Simulation summary

compound & symmetry & case & functional & remark & result \\
\hline
trigonal BaScRhO6 & No. 163 & (0001) plane strained biaxially by -3% & PET-OMat-S (machine-learned potential) & - & E_strain 14.38 meV/atom; average of the two in-plane principal stresses (tension taken as positive) -4.908 GPa \\
SrCuMnGe2 & I-4m2 & +2% uniaxial strain along [001] & HSEsol & doubtful & E_strain 2.355 meV/atom; stress along the uniaxial loading direction (positive for tension) 1.863 GPa \\
SrMgO4 & C2 & +1.5% biaxial strain in the (100) plane & MACE-MPA-0 (machine-learned potential) & - & E_strain 2.845 meV/atom; average of the two in-plane principal stresses (tension taken as positive) 2.354 GPa \\
K2NiF4-type Sr2MoO4 & - & +3.6% [110]/[001] shear strain & MACE-MPA-0 (machine-learned potential) & - & E_strain 2.758 meV/atom; shearing stress (τ) 1.665 GPa \\
orthorhombic Ta3Mo5 & No. 44 & (100) plane strained biaxially by +1% & PET-OMat-S (machine-learned potential) & - & E_strain 4.126 meV/atom; average of the two in-plane principal stresses (tension taken as positive) 3.950 GPa \\
tetragonal FeTi2Si2 & No. 127 & (100) plane strained biaxially by +0.5% & DFT (r2SCAN) & doubtful & E_strain 0.367 meV/atom; average of the two in-plane principal stresses (tension taken as positive) 1.179 GPa \\
hexagonal ZrTe & No. 187 & +1.2% strain applied along the [11-20] axis & PET-OMAD-S (machine-learned potential) & - & E_strain 1.118 meV/atom; stress along the uniaxial loading direction (positive for tension) 1.264 GPa \\
orthorhombic Co2PdSiO4 & No. 42 & under biaxial strain of +3% in the (001) plane, other dimensions fixed & MACE-MPA-0 (machine-learned potential) & - & E_strain 14.56 meV/atom; average of the two in-plane principal stresses (tension taken as positive) 5.955 GPa \\
monoclinic Sb2SSeTe & No. 12 & (100) plane strained biaxially by -3% & rev-vdW-DF2 & - & E_strain 14.46 meV/atom; average of the two in-plane principal stresses (tension taken as positive) -2.801 GPa \\
wolframite InTaO4 & No. 13 & (010) plane strained biaxially by +2% & CHGNet 0.3.0+D3(BJ) (machine-learned potential) & - & E_strain 6.143 meV/atom; average of the two in-plane principal stresses (tension taken as positive) 4.167 GPa \\
tetragonal CeSF & No. 129 & under biaxial strain of +1.5% in the (001) plane, other dimensions fixed & PET-OMat-S (machine-learned potential) & - & E_strain 4.600 meV/atom; average of the two in-plane principal stresses (tension taken as positive) 2.537 GPa \\
tetragonal Cs2InF5 & No. 123 & (001) plane strained biaxially by +1.5% & GAM & - & E_strain 0.691 meV/atom; average of the two in-plane principal stresses (tension taken as positive) 0.456 GPa \\